## rocksalt SrO, +0.5% biaxial strain in the (111) plane
PBEsol+D3(BJ) results
hole mass (harmonic mean over directions): 0.811 m_e
energy relative to the unstrained cell: 0.451 meV/atom
mean in-plane stress, positive in tension: 0.957 GPa